Compound & Space group & System & Theory & Remark & Result & expt. \\
\hline
SnGeO3 & R-3 & +2% uniaxial strain along [11-20], other dimensions held & LDA & - & theoretical lowest direct bandgap 2.846 eV & - \\
Zr2PdPtGe2 & Pmc21 & - & MACE-MPA-0 (machine-learned potential) & - & atomic volume 17 Å³/atom & - \\
PtPdSi & P4/nmm & - & vdW-DF3-opt1 & - & electronic DOS in a window of about ±0.2 eV centered on the Fermi energy 0.189 states/eV per atom & - \\
GaBSb2 & R3m & - & LDA & - & E$_{form}$ 0.3 eV per atom & - \\
Hf$_{8}$FeCoZn$_{2}$ & I4/mmm & - & PBEsol & - & atomic volume 18 Å³/atom & - \\
Ti$_{6}$Fe$_{7}$ & R$\bar{3}$m & - & r2SCAN-L & doubtful & magnetic moment 0.6 μB/atom & - \\
Zr$_{6}$WPd & I4/mmm & - & r2SCAN & - & atomic volume 21 Å³/atom & - \\
Pd$_{5}$AuIn$_{4}$ & P4/mmm & - & MACE-MPA-0 (machine-learned potential) & - & E$_{form}$ -0.5 eV per atom & - \\
AgInAl$_{2}$Te$_{4}$ & I$\bar{4}$ & - & AM05 & - & electronic DOS in a window of about ±0.2 eV centered on the Fermi energy 0.089 states/eV per atom & - \\
K$_{4}$RuO$_{4}$ & C2/m & - & MACE-MPA-0 (machine-learned potential) & - & E$_{form}$ -1.3 eV per atom & - \\
Sr$_{3}$PtAl$_{2}$InSn$_{2}$ & Amm2 & - & r2SCAN & - & electronic DOS in a window of about ±0.2 eV centered on the Fermi energy 0.404 states/eV per atom & - \\
Cs$_{5}$AuO$_{2}$Te & P4/mmm & under uniaxial strain of -1.5% in the [001] direction & revTPSS & doubtful & orientationally averaged effective hole mass (harmonic average) 1.824 m0 & - \\
GaAl$_{2}$Sb$_{3}$ & P3m1 & P3m1-ordered, unlike-pair fraction 17% & LDA & - & theoretical lowest direct bandgap 0.411 eV & - \\
Cs2CaSnO4 & P1 & - & r2SCAN & - & electron effective mass 0.39 m0 & - \\
C23H6F10O2S2 & P-1 & at 2 GPa & HISS & doubtful & orientationally averaged effective hole mass (harmonic average) 1.944 m0 & - \\
monoclinic manganese(II) carbonate (MnCO3) & P2/c, #13 & 120° spin spiral & PBEsol & - & maximum local spin moment 4.470 μ_B; E − E(FM start) -24.98 meV per Mn atom & MnCO3 (calcite, R-3c): ordered moment = 5 μB (for Mn) \\